With B2GP-PLYP-D3(BJ)//ωB97X-D3(BJ), we obtain for the gas-phase electron-impact dissociative ionization IrHCl3 + e⁻ → H⁺ + IrCl3 + 2e⁻ (remark: not checked against measurements) a thermochemical threshold E_th(0 K) of 16.22 eV.
With DFT (PBEsol), we obtain for the band of the bend of NH bonded to C and two Cu (the 2nd highest in wavenumber of 4 such; one mode per cell) at the reacting site after the step aniline → NHPh* + H* (aniline dissociates at a bond to H) on Cu(111) with no preadsorbed species (in-plane cell area of 0.9 nm²) (remark: not checked against measurements; the product may have lower forms) an infrared intensity per cell for polarization perpendicular to the surface of 7.2 km/mol.